Calculated properties

Compound	Symmetry	Case	Theory	Result
MnZn4Sn	R3m	on the lattice of MnCu4Sn	BEEF-vdW	density of states within about 0.4 eV of the Fermi level 0.607 states/eV per atom; largest spin moment on one atom 2.887 μB
WCu₂Al	P4/mmm, No. 123	-	DFT-PBEsol	volume 13 Å³ per atom